Calculated properties

Compound  Theory  Remark  Peak energy of the proposed reaction pathway with respect to the separately adsorbed reactants [eV]
reaction PtF6* + Al* → PtF5* + AlF* on the Pt(111) surface  optB88-vdW//rev-vdW-DF2  the same calculation in rev-vdW-DF2 missed its lab check; a lower minimum lies just before the saddle; no saddle was found on the path; the top lies below the separated reactants or products  -0.30